Simulation summary

The (101) surface of La2Zr2O5Te2 (space group I4/mmm) (thickness t = 4.1 Å) was studied in N12, where its theoretical band gap equals 0.7 eV.